Mg5In2Sn (space group No. 71) was studied in r²SCAN, where its electrons per atom (filled shells, In 5s) equals 1.5, its band centre from the Fermi level (filled shells, In 5s) equals -5.46 eV, its electrons per atom (filled shells, In 5p) equals 3.0, its band centre from the Fermi level (filled shells, In 5p) equals -2.93 eV, its electrons per atom (filled shells, Sn 5s) equals 1.7 and its band centre from the Fermi level (filled shells, Sn 5s) equals -7.28 eV.
Within r²SCAN+U+rVV10, Mn(OH)Br (space group No. 186) is found to have an electrons per atom (filled shells, Mn 3d) of 5.2, a band centre from the valence band top (filled shells, Mn 3d) of -3.03 eV, an electrons per atom (filled shells, O 2p) of 5.2, a band centre from the valence band top (filled shells, O 2p) of -4.52 eV, an electrons per atom (filled shells, H 1s) of 0.3 and a band centre from the valence band top (filled shells, H 1s) of -6.88 eV.
Within r²SCAN, SrGa2P2 (space group No. 10) is found to have an electrons per atom (filled shells, Ga 4s) of 1.1, a band centre from the valence band top (filled shells, Ga 4s) of -7.15 eV, an electrons per atom (filled shells, Ga 4p) of 1.9, an electrons per atom (filled shells, P 3p) of 4.1 and a band centre from the valence band top (filled shells, P 3p) of -3.20 eV.
Gd3TaO7 (space group No. 62) was studied in r²SCAN, where its electrons per atom (filled shells, O 2p) equals 4.9 and its band centre from the valence band top (filled shells, O 2p) equals -2.13 eV.
C6H16GeI2P2 (space group No. 2) was studied in r²SCAN+rVV10, where its electrons per atom (filled shells, Ge 4s) equals 1.8, its band centre from the valence band top (filled shells, Ge 4s) equals -6.19 eV, its electrons per atom (filled shells, Ge 4p) equals 2.2, its electrons per atom (filled shells, C 2p) equals 3.5, its electrons per atom (filled shells, P 3p) equals 2.8 and its electrons per atom (filled shells, H 1s) equals 0.6.
Ti8RhCu3 (space group No. 123) was studied in r²SCAN, where its electrons per atom (filled shells, Ti 3d) equals 2.9, its band centre from the Fermi level (filled shells, Ti 3d) equals -1.48 eV, its electrons per atom (filled shells, Rh 4d) equals 8.3, its band centre from the Fermi level (filled shells, Rh 4d) equals -3.50 eV, its electrons per atom (filled shells, Cu 3d) equals 9.7 and its band centre from the Fermi level (filled shells, Cu 3d) equals -3.52 eV.
Within r²SCAN, Ca3IrO6 (space group R-3) is found to have an electrons per atom (filled shells, Ir 5d) of 6.0, a band centre from the valence band top (filled shells, Ir 5d) of -4.90 eV, an electrons per atom (filled shells, O 2p) of 5.1 and a band centre from the valence band top (filled shells, O 2p) of -2.42 eV.
Within r²SCAN, CaMg6Al (space group No. 38) is found to have an electrons per atom (filled shells, Al 3p) of 3.5 and a band centre from the Fermi level (filled shells, Al 3p) of -2.08 eV.
Within r²SCAN+rVV10, Na2LiI3 (space group Immm) is found to have an electrons per atom (filled shells, I 5p) of 5.7 and a band centre from the valence band top (filled shells, I 5p) of -1.12 eV.
K2ReS4 (space group P21/m) was studied in r²SCAN+rVV10, where its electrons per atom (filled shells, K 3p) equals 6.0, its band centre from the Fermi level (filled shells, K 3p) equals -14.33 eV, its electrons per atom (filled shells, Re 5d) equals 5.1, its band centre from the Fermi level (filled shells, Re 5d) equals -4.85 eV, its electrons per atom (filled shells, S 3p) equals 4.6 and its band centre from the Fermi level (filled shells, S 3p) equals -3.56 eV.
Pt4GaSn (space group No. 123) was studied in r²SCAN, where its electrons per atom (filled shells, Pt 5d) equals 9.0, its band centre from the Fermi level (filled shells, Pt 5d) equals -3.08 eV, its electrons per atom (filled shells, Ga 4s) equals 1.2, its band centre from the Fermi level (filled shells, Ga 4s) equals -7.46 eV, its electrons per atom (filled shells, Ga 4p) equals 2.2 and its band centre from the Fermi level (filled shells, Ga 4p) equals -4.25 eV.
C7H8CuN4S2 (space group No. 2) was studied in r²SCAN+rVV10, where its electrons per atom (filled shells, H 1s) equals 0.6, its band centre from the valence band top (filled shells, H 1s) equals -6.83 eV, its electrons per atom (filled shells, S 3p) equals 4.6 and its band centre from the valence band top (filled shells, S 3p) equals -2.44 eV.
CsN3S2O4 (space group No. 14) was studied in r²SCAN, where its electrons per atom (filled shells, O 2p) equals 4.8 and its band centre from the valence band top (filled shells, O 2p) equals -3.48 eV.
K2YbCdAs2 (space group No. 115) was studied in r²SCAN+rVV10, where its electrons per atom (filled shells, K 3p) equals 6.0, its band centre from the valence band top (filled shells, K 3p) equals -15.73 eV, its electrons per atom (filled shells, Yb 5d) equals 2.0, its electrons per atom (filled shells, Yb 4f) equals 13.8, its band centre from the valence band top (filled shells, Yb 4f) equals -0.08 eV and its electrons per atom (filled shells, Cd 4d) equals 10.
Within r²SCAN, La2PdCu (space group No. 11) is found to have an electrons per atom (filled shells, Cu 3d) of 9.7 and a band centre from the Fermi level (filled shells, Cu 3d) of -3.19 eV.
La3Fe7Al2 (space group No. 166) was studied in r²SCAN, where its electrons per atom (filled shells, Al 3p) equals 2.4 and its band centre from the Fermi level (filled shells, Al 3p) equals -2.92 eV.
MgZrRhAl (space group No. 216) was studied in r²SCAN, where its electrons per atom (filled shells, Zr 4d) equals 3.4, its band centre from the valence band top (filled shells, Zr 4d) equals -1.82 eV, its electrons per atom (filled shells, Rh 4d) equals 8.3, its band centre from the valence band top (filled shells, Rh 4d) equals -2.49 eV, its electrons per atom (filled shells, Al 3p) equals 2.8 and its band centre from the valence band top (filled shells, Al 3p) equals -2.41 eV.
Within r²SCAN+U, Na2NiIrO4 (space group No. 10) is found to have an electrons per atom (filled shells, Ni 3d) of 8.2, a band centre from the valence band top (filled shells, Ni 3d) of -3.61 eV, an electrons per atom (filled shells, Ir 5d) of 6.8, a band centre from the valence band top (filled shells, Ir 5d) of -3.36 eV, an electrons per atom (filled shells, O 2p) of 5.1 and a band centre from the valence band top (filled shells, O 2p) of -4.26 eV.
Mn(NO3)2 (space group No. 205) was studied in r²SCAN+U, where its electrons per atom (filled shells, Mn 3d) equals 5.1, its band centre from the valence band top (filled shells, Mn 3d) equals -2.33 eV, its electrons per atom (filled shells, N 2p) equals 1.8, its band centre from the valence band top (filled shells, N 2p) equals -8.60 eV, its electrons per atom (filled shells, O 2p) equals 4.5 and its band centre from the valence band top (filled shells, O 2p) equals -4.10 eV.
FeMoO4Cl (space group No. 129) was studied in r²SCAN+U, where its electrons per atom (filled shells, Fe 3d) equals 5.6, its band centre from the valence band top (filled shells, Fe 3d) equals -5.42 eV, its electrons per atom (filled shells, Mo 4d) equals 3.3, its band centre from the valence band top (filled shells, Mo 4d) equals -3.82 eV, its electrons per atom (filled shells, O 2p) equals 4.8 and its band centre from the valence band top (filled shells, O 2p) equals -2.28 eV.
Within r²SCAN, BaPtGe3 (space group No. 107) is found to have an electrons per atom (filled shells, Ba 5p) of 5.9, a band centre from the Fermi level (filled shells, Ba 5p) of -13.42 eV, an electrons per atom (filled shells, Pt 5d) of 9.0, a band centre from the Fermi level (filled shells, Pt 5d) of -3.79 eV, an electrons per atom (filled shells, Ge 4s) of 1.6 and a band centre from the Fermi level (filled shells, Ge 4s) of -8.32 eV.
Within r²SCAN+rVV10, C12H12ClN3O5 (space group No. 2) is found to have an electrons per atom (filled shells, N 2p) of 2.8, a band centre from the valence band top (filled shells, N 2p) of -6.12 eV, an electrons per atom (filled shells, Cl 3p) of 5.1 and a band centre from the valence band top (filled shells, Cl 3p) of -2.28 eV.
Within r²SCAN, MnPdAuAl (space group No. 216) is found to have an electrons per atom (filled shells, Mn 3d) of 5.5, a band centre from the Fermi level (filled shells, Mn 3d) of -3.39 eV, an electrons per atom (filled shells, Pd 4d) of 9.4, a band centre from the Fermi level (filled shells, Pd 4d) of -3.50 eV, an electrons per atom (filled shells, Au 5d) of 9.6 and a band centre from the Fermi level (filled shells, Au 5d) of -5.71 eV.
Within r²SCAN, Mg3Pt4B3 (space group No. 220) is found to have an electrons per atom (filled shells, Pt 5d) of 9.0, a band centre from the Fermi level (filled shells, Pt 5d) of -4.41 eV, an electrons per atom (filled shells, B 2p) of 2.9 and a band centre from the Fermi level (filled shells, B 2p) of -4.72 eV.
Within r²SCAN, LaMgCdGe2 (space group No. 119) is found to have an electrons per atom (filled shells, La 5d) of 2.3, a band centre from the Fermi level (filled shells, La 5d) of -2.34 eV, an electrons per atom (filled shells, La 4f) of 0.2, a band centre from the Fermi level (filled shells, La 4f) of -1.38 eV, an electrons per atom (filled shells, Cd 4d) of 9.9 and a band centre from the Fermi level (filled shells, Cd 4d) of -9.42 eV.
Na2HgS2 (space group No. 61) was studied in r²SCAN, where its electrons per atom (filled shells, Hg 5d) equals 9.9, its band centre from the valence band top (filled shells, Hg 5d) equals -6.34 eV, its electrons per atom (filled shells, S 3p) equals 5.2 and its band centre from the valence band top (filled shells, S 3p) equals -1.23 eV.
Within r²SCAN, double perovskite Ba2ScNbO6 (space group No. 225) is found to have an electrons per atom (filled shells, Ba 5p) of 5.9, a band centre from the valence band top (filled shells, Ba 5p) of -10.39 eV, an electrons per atom (filled shells, Sc 3d) of 1.2, a band centre from the valence band top (filled shells, Sc 3d) of -2.41 eV, an electrons per atom (filled shells, Nb 4d) of 2.6 and a band centre from the valence band top (filled shells, Nb 4d) of -3.28 eV.
Within r²SCAN, LiY4S5 (space group No. 87) is found to have an electrons per atom (filled shells, Y 4d) of 2.1, an electrons per atom (filled shells, S 3p) of 4.7 and a band centre from the Fermi level (filled shells, S 3p) of -5.13 eV.
Within r²SCAN, Sc5Pt6Al (space group No. 71) is found to have an electrons per atom (filled shells, Sc 3d) of 1.8, a band centre from the Fermi level (filled shells, Sc 3d) of -3.16 eV, an electrons per atom (filled shells, Pt 5d) of 9.0, a band centre from the Fermi level (filled shells, Pt 5d) of -3.85 eV, an electrons per atom (filled shells, Al 3p) of 2.4 and a band centre from the Fermi level (filled shells, Al 3p) of -4.12 eV.
Within r²SCAN+rVV10, CaIn2As2 (space group P63/mmc) is found to have an electrons per atom (filled shells, In 5s) of 1.1, a band centre from the valence band top (filled shells, In 5s) of -6.31 eV, an electrons per atom (filled shells, In 5p) of 1.8, an electrons per atom (filled shells, As 4s) of 1.6, a band centre from the valence band top (filled shells, As 4s) of -11.27 eV and an electrons per atom (filled shells, As 4p) of 4.2.
Within r²SCAN, LaZrSbO6 (space group No. 163) is found to have an electrons per atom (filled shells, Sb 5s) of 0.7, a band centre from the valence band top (filled shells, Sb 5s) of -7.02 eV, an electrons per atom (filled shells, Sb 5p) of 1.0, a band centre from the valence band top (filled shells, Sb 5p) of -3.99 eV, an electrons per atom (filled shells, O 2p) of 4.9 and a band centre from the valence band top (filled shells, O 2p) of -1.64 eV.
ThOBr (space group R-3m) was studied in r²SCAN+rVV10, where its electrons per atom (filled shells, Br 4p) equals 5.3 and its band centre from the valence band top (filled shells, Br 4p) equals -5.00 eV.